Simulation summary

BSe (P-3m1) by r²SCAN+D4 → mean atomic volume 16.5 A^3/atom